DFT results

| Formula | Case | Theory | RPA adsorption energy of CO [eV] |
|---|---|---|---|
| (1 1 1) Cu3Au-type TiPt3 surface | sites: 2 | RPA, on RPBE's structures | -1.11 |